Simulation summary

Formula  Theory  Interfacial energy [J/m2]
3C-SiC (001)/VPt2 interface  r2SCAN meta-GGA  1.40